{"formula": "cubic ordered AlAs0.5P0.5", "sg": "F-43m, no. 216", "xc": "PET-OMAD-S (machine-learned potential)", "formation enthalpy [eV per atom]": -0.49}
{"formula": "WMo2S6", "case": "two-dimensional crystal", "xc": "DFT-PBE", "formation enthalpy [eV per atom]": -0.87}